Task: estimate the r2SCAN+rVV10 result for BaBr2Cl [C2/m].
Answer: formation enthalpy -2.05 eV/atom